DFT results

A 2D slab of FeI2 (space group P-3m1) (2 layers) was studied in r2SCAN (remark: not the ground state), where its magnetic moment equals 1.33 μB/atom.